{"compound": "MgZn2O3", "space_group": "#156", "system": "+1.2% uniaxial strain along [11-20]", "method": "PBEsol", "remark": "without LO-TO splitting", "highest-frequency Γ mode without LO–TO splitting [cm-1]": 605}
{"compound": "SrAl2ZrO6", "space_group": "R32", "method": "SevenNet-l3i5+D3(BJ) (machine-learned potential)", "remark": "without LO-TO splitting", "highest-frequency Γ mode without LO–TO splitting [cm-1]": 772}
{"compound": "Ti2Al3Ir3", "space_group": "#166", "method": "PBEsol", "remark": "without LO-TO splitting", "highest-frequency Γ mode without LO–TO splitting [cm-1]": 380}
{"compound": "Y2SSe2", "space_group": "#160", "method": "SevenNet-l3i5+D3(BJ) (machine-learned potential)", "remark": "without LO-TO splitting", "highest-frequency Γ mode without LO–TO splitting [cm-1]": 267}
{"compound": "LaAuPb", "space_group": "#186", "system": "+2.25% shear strain between [1-100] and [0001]", "method": "r2SCAN", "remark": "without LO-TO splitting", "highest-frequency Γ mode without LO–TO splitting [cm-1]": 138}
{"compound": "Ga2SSe2", "space_group": "#9", "method": "PET-OMat-S (machine-learned potential)", "remark": "without LO-TO splitting", "highest-frequency Γ mode without LO–TO splitting [cm-1]": 368}
{"compound": "Pt3CoGe4", "space_group": "#6", "method": "PBEsol", "remark": "without LO-TO splitting", "highest-frequency Γ mode without LO–TO splitting [cm-1]": 281}
{"compound": "CdLa5S8", "space_group": "#82", "method": "PBEsol", "remark": "without LO-TO splitting", "highest-frequency Γ mode without LO–TO splitting [cm-1]": 275}
{"compound": "Ru2Ni", "space_group": "Cmcm", "method": "HSE06", "remark": "without LO-TO splitting", "highest-frequency Γ mode without LO–TO splitting [cm-1]": 246}
{"compound": "ScPdGa", "space_group": "#187", "method": "PBEsol", "remark": "without LO-TO splitting", "highest-frequency Γ mode without LO–TO splitting [cm-1]": 233}
{"compound": "ScPt5As", "space_group": "#123", "method": "PBEsol", "remark": "without LO-TO splitting", "highest-frequency Γ mode without LO–TO splitting [cm-1]": 273}
{"compound": "Mg3CdHf4Co6", "space_group": "#6", "method": "PET-OMat-S (machine-learned potential)", "remark": "without LO-TO splitting", "highest-frequency Γ mode without LO–TO splitting [cm-1]": 317}